First-principles data

[r²SCAN] Th3Si2 in P4/mbm, no. 127: density = 9.71 g/cm³, E_hull (compound itself excluded from the hull) = -53 meV atom⁻¹, cohesive energy = 6.11 eV per atom, Fermi-level density of states = 0.81 per eV per atom; vs experimental value: density 9.79 g/cm³ (X-ray)
[r²SCAN] Pd2SbTe in P-6m2, no. 187: density = 9.03 g/cm³, E_hull (compound itself excluded from the hull) = 7 meV atom⁻¹, cohesive energy = 3.65 eV per atom, Fermi-level density of states = 0.49 per eV per atom
[r²SCAN] AuThLi in P4/nmm, no. 129: density = 10.58 g/cm³, E_hull (compound itself excluded from the hull) = -32 meV atom⁻¹, cohesive energy = 4.14 eV per atom, Fermi-level density of states = 0.77 per eV per atom
[r²SCAN] alpha-bismuth triborate in C2, no. 5: density = 4.93 g/cm³, E_hull (compound itself excluded from the hull) = 12 meV atom⁻¹, cohesive energy = 6.09 eV per atom; vs experimental value: density 5.033 g/cm³ (α, single crystal)